r2SCAN predicts that an O atom (bonded to 2 In and 1 Ga at 1.95 to 2.13 Å) in non-crystalline In-Ga oxide of metal composition In:Ga = 2:1 (pristine structure from quench run 6) (remark: such values missed their lab check; a learned potential made the glass) has a nuclear quadrupole coupling constant C_Q of ¹⁷O of 5.90 MHz and a quadrupolar asymmetry parameter η_Q of 0.20.
PBEsol predicts that the band of the umbrella of CH3 bonded to Al and Hf (one mode per cell) at the reacting site after the step O-H* + AlMe3 → O-AlMe2* + CH4 on HfO2(-111) (monoclinic, hydroxylated, terminal OH 2.3/nm², bridging OH 2.3/nm²) (cell covering 1.3 square nanometres) (remark: such values missed their lab check in r2SCAN+rVV10; the product may have lower forms) has an ω_harm of 1209 cm⁻¹.
transition-state theory with Eckart tunneling on PW6B95-D3(BJ)//ωB97X-D3(BJ) predicts that the gas-phase protolysis W(OH)2F4 + H2O → W(OH)3F3 + HF (remark: the same calculation in ωB97M-V missed its lab check on rates) has a log10 of the high-pressure-limit rate constant (cm³ molecule⁻¹ s⁻¹) at 100 °C of -23.3, a log10 of the high-pressure-limit rate constant (cm³ molecule⁻¹ s⁻¹) at 200 °C of -21.6, a log10 of the high-pressure-limit rate constant (cm³ molecule⁻¹ s⁻¹) at 300 °C of -20.5 and a log10 of the high-pressure-limit rate constant (cm³ molecule⁻¹ s⁻¹) at 400 °C of -19.6.
harmonic transition-state theory on rev-vdW-DF2 gives dissociation of adsorbed SiH2Cl2 into SiHCl2* and H* on the Ru/Si-terminated (110) surface of CsCl-type RuSi at an O precoverage of 12.3 nm⁻² (0.97 nm² of surface per periodic cell) (remark: this method missed its lab check on clean surfaces' barriers; the layer has a lower arrangement that the search missed; the surface itself rearranges; the search may have missed a lower arrangement of the layer; may include a further rebuilding of the surface; any barrier to entering the layer is left out; no saddle, and the path may rise further) a log10 of the reactive uptake coefficient at 300 °C, excluding site blocking by the layer of -5.0.
r2SCAN-D4//ωB97X-D3(BJ) predicts that the reaction of gaseous SiH2F2 with SiH4 to give two molecules of SiH3F (remark: not checked against measurements) has an activation enthalpy at 298 K relative to the separated reactants on the singlet surface of 157.1 kJ/mol.
r2SCAN+rVV10 predicts that the reaction Nb-O + NH3 → Nb-NH2 + H-O of one molecule with one Nb-O bond in amorphous Nb2O5 (at one 2.05 Å bond picked as typical, with the attacked Nb bonded to 7 O, and the leaving O to 2 Nb at an angle of 110° to the bond) (remark: a learned potential made the glass) has a computed E_g (Γ point, unreacted cell without the molecule) of 3.07 eV and a computed Γ–Γ gap of the periodic cell at the reactant-complex geometry of 3.12 eV.
r2SCAN+rVV10//rev-vdW-DF2 predicts that cyclo[CCH2CHCHCCHCHCH] adsorbed on Rh(100) (remark: the same calculation in rev-vdW-DF2 missed its lab check) has a formation energy w.r.t. CH4(g) + H2(g) of 7.68 eV.
optB88-vdW on rev-vdW-DF2 geometries gives an ordered monolayer of the thiol C12H23F3S (R-SH → RS* + ½ H2, R = 12,12,12-trifluorododecyl) on pristine NiAl(110) (coverage 4.33 molecules nm⁻², 1 per surface cell) (remark: not checked against measurements; noisy by about 0.05 eV) a work function of the bare surface of 4.92 eV.
LAK on r2SCAN geometries predicts that an O atom (bonded to 2 Ga and 2 Zn; 3.58 Å from the defect) at interstitial H (charge +1; as a hydroxyl; nearest metals Zn at 2.4 Å, Ga at 2.4 Å, Zn at 2.6 Å, In at 2.7 Å and Ga at 2.8 Å) in amorphous In-Ga-Zn oxide (In:Ga:Zn = 1:1:4) (remark: such values missed their lab check; a learned potential made the glass; includes a lasting rearrangement of the glass) has a nuclear quadrupole coupling constant C_Q of ¹⁷O of 1.79 MHz.
rev-vdW-DF2//r2SCAN+rVV10 gives the reaction O(g) → O(surface) on (010)-oriented NiSi (Pnma axes, b shortest) with 14.2 oxygen atoms per square nanometer adsorbed on its previously bare surface (simulation cell with a 1.13 nm² cross-section parallel to the surface) (remark: not checked against measurements; a rebuilt layer, which a real surface needn't reach; the starting surface has a lower form) a mean reaction energy between zero coverage and this coverage of -6.99 eV.
ωB97M-V/SMD//B3LYP-D4 gives water-induced W–O bond scission in aqueous WO2(OH)-OWO2OH (a molecular model of WO3) (+2 explicit H2O, pure H2O, hydrolysis) (remark: this method missed its lab check; includes the metal's uptake of water; the metal may hold too few waters; forms with a further bridge, which can be much lower, were left out) a ΔG of the reactant complex vs. separated reactants (25 °C) of -27.5 kJ/mol and a ΔG_PC relative to isolated reactants (T = 25 °C) of -3.6 kJ/mol.
r2SCAN+rVV10 predicts that the reaction Si-Si + H2 → Si-H + H-Si of one molecule with one Si-Si bond in amorphous Si44O66 cell representing SiOₓ at x = 1.5 (at one 2.36 Å bond picked for a low transition state, with the attacked Si bonded to 2 O and 2 Si, and the leaving Si to 2 O and 2 Si at angles of 97°, 115° and 117° to the bond, with the molecule beside it, before it reacts) (remark: the glass is a bond-switching model) has a net Bader charge of the silicon atom under attack of 1.64 e, a QTAIM charge of the leaving Si atom of 1.65 e, a QTAIM charge of the molecule's attacking H atom of 0.04 e and a net Bader charge on the transferring H of -0.04 e.
r2SCAN gives Te on As's site next to a vacancy of Al in zinc-blende AlAs [F-43m] (in its lowest form at each charge) (remark: the spin is unsure; not checked against measurements) a lowest principal value of the force dipole tensor at defect charge q = 0 (positive when it dilates the crystal) of -0.7 eV, an intermediate principal elastic dipole component, charge 0 (sign convention: positive = expansive) of -0.5 eV and an elastic dipole tensor, max. principal value (q = 0, > 0 for expansion) of 3.6 eV.
RPBE predicts that a lone Au ad-atom on Fe(100) has a d_min(adatom–Fe) at the saddle point of the lowest-energy hopping path of 2.56 angstrom, a height above the topmost atom of the clean surface at the saddle point of the lowest-barrier hop of 2.19 angstrom, a Bader charge at the saddle point of the lowest-barrier hop of -0.53 e and an absolute Hirshfeld spin moment of the adatom at the saddle point of the easiest hop of 0.20 μ_B.
TASK gives complex of one oxygen vacancy and 2 chlorine atoms near the a-SiO2/a-InGaZnO4 interface (1.3 Å from interface 1 on the amorphous InGaZnO4 side) (remark: one site in one model; the glass itself may hold the carrier; includes a wider rearrangement of the stack; its depth differs with its charge; the same calculation in HSE06 missed its lab check) a thermodynamic charge-state transition energy (+2/0) measured from the valence band top of amorphous InGaZnO4 of 0.69 eV.
PBEsol gives a (001) superlattice of perovskite SrTiO3 and SrZrO3 (3 and 1 cation planes in turn, stress-free, space group Pc, pseudocubic axes a ≤ b, single domain at 0 K and fixed strain) (remark: the same calculation in r2SCAN+rVV10 missed its lab check; the cell is polar, so this may be a frozen ferroelectric's response; omits the quantum motion that keeps real SrTiO3 non-polar) a directionally averaged static relative permittivity ε_r of 91.7, a static dielectric constant perpendicular to the layers of 101, an ε_a(0) of 87.2, a static dielectric constant along b of 87.2 and a static relative permittivity along the c axis of 101.
ωB97M-V/C-PCM//B3LYP-D4 gives the aqueous cleavage of the Si-Ge bond of SiH(GeH3)2-GeH3 (a cluster model of SiGe) by F⁻ with NH4⁺ (3 further explicit waters, etchant at 1 mol/L, its parts already together, associative path) (remark: this method missed its lab check; no saddle was found, so a constrained structure stands in for it) a Gibbs free energy change ΔG on going from the separated reactants to the second TS (Si–Ge scission) at 25 °C of 89.6 kJ/mol.
ωB97M(2) with measured sublimation enthalpies predicts that the reaction Ru(dmbd)(CO)3(g) + 2 HCHO(g) → Ru(s) + 3 C2H2(g) + 5 CO(g) + 4 H2(g) (dmbd: 2,3-dimethylbutadiene) (remark: the same calculation in ωB97M-V missed its lab check) has a reaction enthalpy at 298 K of 9.16 eV.
HISS predicts that interstitial Si near the interface of Si4O5N2 on Si(001) (1.6 Å into the Si from interface 1, bonded to 1 N + 1 O + 1 Si at charge +2, bonded to 2 Si at charge -1) (remark: one site in one model; the defect moves or rebonds away from this site; its depth differs with its charge; the same calculation in HSE06 missed its lab check) has an effective electron correlation energy, U_eff, of the defect in charge state +1 of -1.72 eV and an effective electron correlation energy, U_eff, of the defect in charge state 0 of 3.38 eV.
r2SCAN+rVV10//rev-vdW-DF2 predicts that BH3 adsorbed on the (110) face of molybdenum already covered with 2.3 cyclopentadienyl ligands per square nanometer (1.75 nm² of surface per periodic cell) (remark: the same calculation in rev-vdW-DF2 missed its lab check on clean surfaces) has an adsorption energy E_ads (negative = bound) of -3.39 eV.
r2SCAN+rVV10 predicts that HfO2:(La,Ta) in the polar Pca2₁ phase, on 6.25% and 6.25% of cation sites respectively ((001) epitaxial film, 0% biaxial strain, alloy modeled by one Hf28La2Ta2O64 SQS, polarization reversal of 32 formula units along the lowest path found without constraints) has a volume per cation site (TS) of 33.72 Å3 and a computed bandgap energy (at the transition state) of 4.20 eV.
r2SCAN+rVV10 + harmonic transition-state theory on rescaled rev-vdW-DF2 geometries and vibrations gives oxygen outdiffusion at the palladium (111) surface (O coverage 5.0 nm⁻² (3 per cell), least strongly bound atom, lowest-energy site at depth 2.15–4.3 Å → lowest-energy subsurface site at depth ≤ 2.15 Å, others stay on the surface) (remark: not checked against measurements) a log₁₀[k(200 °C)/s⁻¹] of 2.0, a log₁₀[k(300 °C)/s⁻¹] of 3.9 and a log₁₀[k(400 °C)/s⁻¹] of 5.2.
PBEsol predicts that the band of the antisymmetric C-H stretch of CH3 bonded to N (the lower in wavenumber of 2 such; 2 modes per cell) at the reacting site after the step Hf(NMe2)4 → Hf(NMe2)3* + NMe2* on bare p(2x2) Ge(100) slab with buckled Ge–Ge dimers (cell covering 1.3 square nanometres) (remark: another conformer than in r2SCAN+rVV10; the product may have lower forms) has an average length of the bonds undergoing the stretching vibration of 1.112 angstrom.
optB88-vdW//rev-vdW-DF2 gives the bond scission step Si(CH3)2(OC(CH3)(CHC(CH3)(O)))(ad) → Si(CH3)(OC(CH3)(CHC(CH3)(O)))(ad) + CH3(ad) at the (111) face of Pt (remark: the same calculation in rev-vdW-DF2 missed its lab check) a forward barrier E_a,fwd, referenced to the adsorbed reactant of 0.56 eV.